Computed values

AlNbO4 (space group C2/c), (0 1 0)-oriented surface, film 15.1 angstroms in thickness / DFT-HSE06 / calculated smallest direct gap 4.354 eV
CdS (space group P42/mnm), (101) surface, 10.7 Å film / HISS / calculated smallest direct gap 3.030 eV [measured: bulk CdS (P63mc): band gap = 2.4 eV (295 K)]
K2HgSnSe4 (space group I-42m), (0 0 1)-oriented surface, film 10.4 angstroms in thickness / DFT (LDA) (remark: doubtful: the gap is so narrow that the bands may be crossed or inverted) / calculated smallest direct gap 0.022 eV
CaAg2Se2 (space group P-3m1), (11-20)-oriented surface, film 6.4 angstroms in thickness / DFT (LDA) / calculated smallest direct gap 0.795 eV